Computed values

Crystal & Space group & Case & Functional & Result \\
\hline
LuGaCO & No. 166 & - & PBEsol & calculated band gap 0.82 eV \\
PtIr2Si4 & No. 166 & 3 GPa & r²SCAN+rVV10+SOC & volume 15.1 Å³/atom \\